Calculated properties

compound & space group & case & functional & remark & result \\
\hline
Fe3Ge & Pm-3m & (111) surface, 4.1 Å film & DFT-PBE & doubtful: it includes the strain energy of another functional's geometry & surface energy 1.50 J/m2 \\
tin germanide (SnGe5) & P3m1 & - & PET-MAD-S 1.6 (machine-learned potential) & - & volume 25.1 Å³/atom \\
InGaZnO4 & Imma & - & DFT-PBEsol & - & volume 11.6 Å³/atom \\
titanium lead bismuth oxide (Ti2PbBiO6) & R3 & - & DFT-PBE & - & density of states within about 0.2 eV of the Fermi level 0.319 states/eV per atom \\